Simulation summary

[r2SCAN+rVV10//rev-vdW-DF2] dissociation of adsorbed HCOOH to adsorbed COOH and H on Rh(111) with 1.9 preadsorbed acetylacetonate ligands per nm², 1.57 nm² cell, acac: acetylacetonate (remark: the same calculation in rev-vdW-DF2 missed its lab check on clean surfaces' barriers; the slab's lower magnetic state isn't used; the clean surface's value is doubtful; the clean surface's cell may differ in width): transition-state energy relative to that on the clean surface, both referenced to the gas phase = -0.19 eV
[r2SCAN+rVV10//rev-vdW-DF2] RuF₅* + H* → RuF₄* + HF* on Ru(0001) predosed to 11.8 H per nm², 1.02 nm² cell (remark: the same calculation in rev-vdW-DF2 missed its lab check on clean surfaces' barriers; only an estimate, as no saddle converged; the clean surface's value is doubtful): transition-state energy relative to that on the clean surface, both referenced to the gas phase = 1.76 eV
[optB88-vdW//rev-vdW-DF2] the reaction MoCp(CO)2(NO)* + H* → Mo(CO)2(NO)* + CpH* on Mo(321) precovered with 10.8 H per nm², 1.67 nm² cell (remark: the same calculation in rev-vdW-DF2 missed its lab check on clean surfaces' barriers; the layer rearranges into a higher form than its reference, and a lower one may exist; only an estimate, as no saddle converged; the clean surface's cell may differ in width; the clean surface's value is doubtful; further bonds break past the saddle): transition-state energy relative to that on the clean surface, both referenced to the gas phase = 3.39 eV
[r2SCAN+rVV10//rev-vdW-DF2] surface reaction SiH₂I₂* → SiHI₂* + H* on nickel-terminated δ-Ni₂Si(100) (axes b < a < c) precovered with 13.4 silicon atoms/nm², 1.05 nm² cell (remark: the same calculation in rev-vdW-DF2 missed its lab check on clean surfaces' barriers; the surface itself rearranges; it binds differently on the clean surface): transition-state energy relative to that on the clean surface, both referenced to the gas phase = 2.46 eV
[optB88-vdW//rev-vdW-DF2] reaction Ir(MeCp)(cod)* → Ir(cod)* + (MeCp)* on Ir(111) precovered with 5.6 NH per nm², 1.61 nm² cell, cod: 1,5-cyclooctadiene (remark: the same calculation in rev-vdW-DF2 missed its lab check on clean surfaces' barriers; the layer has a lower arrangement that the search missed; the search may have missed a lower arrangement of the layer; DFT didn't follow the whole path; it binds differently on the clean surface; the clean surface's value is doubtful): transition-state energy relative to that on the clean surface, both referenced to the gas phase = 1.11 eV
[optB88-vdW//rev-vdW-DF2] the reaction Ni(acac)2* → Ni(CH3C(O)CHC(CH2)O)(acac)* + H* on Ni/Si-terminated NiSi(111) precovered with 2.6 H per nm², 1.54 nm² cell, acac: acetylacetonate (remark: the same calculation in rev-vdW-DF2 missed its lab check on clean surfaces' barriers; it binds differently on the clean surface): transition-state energy relative to that on the clean surface, both referenced to the gas phase = 0.79 eV
[rev-vdW-DF2] SiH₃N(CH₃)₂* → N(CH₃)₂* + SiH₃* on C54-TiSi₂(111) (Si-terminated) with 13.2 F/nm² preadsorbed, 1.36 nm² cell (remark: this method missed its lab check on clean surfaces' barriers; the layer has a lower arrangement that the search missed; the barrier may be too high, as the path starts above the reactants' lowest state; the surface itself rearranges; counts from the reactant's rearranged layer; the top may be too high, as its layer is in a higher form than the reactant's; the search may have missed a lower arrangement of the layer; may include a further rebuilding of the surface; the layer is metastable; the clean surface's value is doubtful; it binds differently on the clean surface): transition-state energy relative to that on the clean surface, both referenced to the gas phase = 0.77 eV